Calculations on orthorhombic dimanganese boride [Fddd] with r²SCAN yield a vibrational free energy F_vib at T = 50 K of 65 meV per atom, a vibrational free energy F_vib at T = 100 K of 64 meV per atom, a vibrational free energy F_vib at T = 200 K of 57 meV per atom, a vibrational free energy F_vib at T = 298 K of 43 meV per atom, a vibrational free energy F_vib at T = 600 K of -37 meV per atom and a vibrational free energy F_vib at T = 1000 K of -199 meV per atom.